Simulation summary

Calculations on a t-ZrO2 (101) slab in vacuum (P42/nmc, 6 cation layers) (indexed on a 3.6 × 3.6 × 5.2 Å cell, bare, doped with 1 Ge for Zr per 45 Å² cell, dopants in the second cation layer) with PBEsol on r2SCAN+rVV10 geometries (remark: the same calculation in r2SCAN+rVV10 missed its lab check) yield a segregation energy from the film's middle (negative if favorable) of -0.048 eV per Ge. Calculations on Co(CH2CHCH2)(CO)3 + SiH2Cl2 → Co(SiHCl2)(CO)3 + CH3CHCH2 (silylation, gas phase) with ωB97X-D3(BJ) yield a length of the reacting Co–C bond in the first reactant of 1.99 Å, a MBO of the reacting Co–C bond in reactant 1 of 1.93, a Hirshfeld charge of Co in the first reactant of -0.02 e, a H–Si bond length (reacting bond, second reactant) of 1.47 Å and a Mayer bond order of the reacting H-Si bond in the second reactant of 0.94. Calculations on diffusion of the Co vacancy along the coincidence interface of B20 CoSi(001) with bcc Ta(110) (6:15 coincidence cell, rotation angle 1°, Ta strained by 2.7% and -3.2%) with r2SCAN (remark: this method missed its lab check; an idealized interface; the host has moments that may be an artifact; not relaxed in its magnetic state; the interface was relaxed in a higher electronic state) yield a segregation energy relative to the same defect in bulk CoSi (negative = favourable) of -0.81 eV. Calculations on the etch step (*Si)2(*SiF)Si• + C2F6(g) → (*Si)2(*SiF)SiF + CF3(CF2)(g) (the dangling bond taking F from C2F6) on F-terminated Si(100)-(2×1), one F per dimer atom (cell area 1.18 nm²) with HSE06-D3(BJ)//r2SCAN+rVV10 with a ωB97M-V cluster correction (remark: not checked against measurements) yield an E_ads of the reactant prior to reaction (more negative = stronger binding) of -0.21 eV, a reaction energy at infinite separation of both reactants and products of -0.33 eV, a ΔE from separated reactants to adsorbed products, prior to desorption of -0.53 eV and a desorption energy of the volatile product of 0.20 eV. Calculations on MgCu2 (Fd-3m) with PBEsol (remark: not checked against measurements) yield a λ_e-ph of 0.239, a transport electron-phonon coupling constant λ_tr of 0.226 and a logarithmic mean phonon energy, ω_log of 16.9 meV. Calculations on the removal of one chlorine atom from an isolated RuCl4 molecule to leave RuCl3 with B2GP-PLYP-D3(BJ)//ωB97X-D3(BJ) (remark: not checked against measurements; a ground state's spin is unsure) yield a BDE(0 K) of 2.62 eV. Calculations on a Pt-site vacancy (V_Pt) in Pt2Al3 (P-3m1) with PBEsol (remark: the same calculation in r2SCAN missed its lab check on diffusion in compounds; a lower path may exist) yield a migration energy E_m (∥ c) of 3.01 eV and an E_a of diffusion along [001], formation energy included, stoichiometric material at 300 °C of 4.52 eV. With rev-vdW-DF2, we obtain for cleavage of hydrogen from surface-bound CH3OH, with CH3O and H both staying adsorbed, on CoSi2(111) terminated by silicon (remark: this method missed its lab check) a forward barrier E_a,fwd, referenced to the adsorbed reactant of 0.32 eV and an E_TS relative to the gas-phase reactant of -0.24 eV. With r2SCAN with semicore states, we obtain for a Ga atom (bonded to 4 O at 1.82 to 1.93 Å) in amorphous In-Ga-Zn oxide (In:Ga:Zn = 4:1:1) (defect-free, quenched sample 3) (remark: such values missed their lab check; a learned potential made the glass) a gallium-71 quadrupolar coupling C_Q of 22.6 MHz. Calculations on the reaction C4H12NOSi* + H2 → C4H13NOSi + H* at a full inhibitor layer of bis(dimethylamino)dimethylsilane (bound by SiMe2(NMe2)2 + H* → SiC4H12N* + C2H7N; 2.0 per nm²) on a-TiO2 with a surface OH coverage of 4.1 per nm² (surface cell area 1.46 nm², p = 10 Pa) with transition-state theory on HSE06-D3(BJ)//r2SCAN+rVV10 (remark: r2SCAN+rVV10 missed its lab check on layers' densities and losses; one patch of a glass that a learned potential made) yield a k_B T² d ln k/dT for the reaction from the adsorbed state at 250 °C of 1.71 eV, a log10 of the forward rate constant from the adsorbed state (s⁻¹) at 250 °C of -5.0, a log10 of the rate constant of the reverse reaction in s⁻¹ at 250 °C of 11.0, an Arrhenius activation energy of the gaseous product's desorption step, 250 °C of 0.98 eV, a common logarithm of k_des in s⁻¹ for the volatile product at 250 °C of 9.3 and a log10 of the probability of reaction per gas-surface collision at 250 °C of -20.4. With HSE06 on r2SCAN geometries, we obtain for an In atom (with a share of the trapped electrons; neighbours O at 2.07, 2.10, 2.13 and 2.15 Å; nearest metal In at 3.05 Å; 4.56 Å from the defect) at interstitial H (charge -1; as a hydroxyl; nearest metals Ga at 2.4 Å, Ga at 2.5 Å, Zn at 2.5 Å, Zn at 2.7 Å and In at 2.9 Å) in underdense amorphous InGaZnO4 of density 5.53 g/cm³ (remark: such values missed their lab check, which had only other elements; a learned potential made the glass; metals trap two of the electrons, and in HSE06 such forms are almost never as stable as charge +1; includes a lasting rearrangement of the glass; the sign means little, as η is near 1) a ¹¹⁵In NMR quadrupolar coupling parameter C_Q of -117 MHz and an asymmetry parameter η of the electric field gradient tensor of 0.90. With DLPNO-CCSD(T)/CBS//B3LYP-D4 plus ωB97M-V/SMD solvation, we obtain for the H3O⁺-promoted hydrolysis of the Si–N bond of the Si3N4 model cluster SiH(OH)2-NHSiH3 in water (3 extra explicit H2O, [etchant] = 1 M, associative pathway) (remark: this method missed its lab check) a ΔG(separated reactants → reactant complex) at 25 °C of 29.1 kJ/mol, a Gibbs free energy of the intermediate (adduct) relative to the separated reactants at 25 °C of 19.0 kJ/mol, a ΔG‡ of the second TS (Si–N scission with H transfer, 25 °C) measured from the separated reactants of 33.2 kJ/mol and a G(product complex) − G(separated reactants) at 25 °C of -34.2 kJ/mol. With optB88-vdW//rev-vdW-DF2, we obtain for the reaction SiCl3OC(CH3)(CHC(CH3)(O))* → acac* + SiCl3* on Ni/Si-terminated NiSi(111) (acac: acetylacetonate) (remark: the same calculation in rev-vdW-DF2 missed its lab check; only an estimate, as no saddle converged) an E_TS relative to the gas-phase reactant of -1.11 eV. With LDA, we obtain for CaTiO3 in its perovskite form ((001) film at +2% biaxial strain, space group Pmn21, pseudocubic axes a ≤ b) (remark: the same calculation in r2SCAN+rVV10 missed its lab check; the cell is polar, so this may be a frozen ferroelectric's response; r2SCAN+rVV10 missed a lab check of how strain shifts anatase's soft mode) a soft-mode frequency along the a axis of 123 cm-1, a soft-mode frequency along the b axis of 123 cm-1, a soft-mode frequency along the c axis of 156 cm-1, a relative contribution of the soft mode to the lattice dielectric constant along a of 0.17, a fractional soft-mode contribution to ε_ion along b of 0.17 and a proportion of the ionic dielectric response along c arising from the soft phonon of 0.34. With r2SCAN+rVV10, we obtain for a Si atom (in Cl2Si; bonded to 2 Cl, and to O and Ir of the surface) of reacted Si2Cl6 (split into Cl2Si (on Ir and O), Cl3OSi (with O from the slab, on Ir) and Cl (on Ir)) on (2×2) phase of fcc-site O on Ir(111) at 1/4 ML coverage (areal coverage of 0.98 per square nanometer) (remark: other products may be lower) a smallest bond length d(Si–Cl) of 2.04 Å, a longest Si–Cl bond length of 2.20 Å, an adsorbate–surface Si–O bond length of 1.65 Å, an adsorbate–surface Si–Ir bond length of 2.30 Å and a z coordinate relative to the highest non-hydrogen atom of the slab without adsorbate of 1.1 Å. With r2SCAN+rVV10, we obtain for the etch step (*O)SiF3 + HCl(g) → *OH + SiClF3(g) (HCl breaking the last Si-O back bond; once the site has reacted with 2 HF) on α-cristobalite SiO2(101) with 4.9 single silanols per nm² (1.63 nm² cell) (remark: this method missed its lab check on barriers) an E_a from the adsorbed state of 1.34 eV, a transition-state energy vs. reactants at infinite separation of 0.85 eV and a reverse activation barrier relative to the adsorbed products of 0.76 eV.